First-principles data

crystal & space group & case & functional & work function [eV] \\
\hline
ScVSi$_2$ (010) surface & Pmc2$_1$ & 10.1 Å thick film & DFT (LDA) & 3.4 \\
FeCoB (110) surface & Fmmm & 3.6 Å thick film & DFT-PBE & 4.0 \\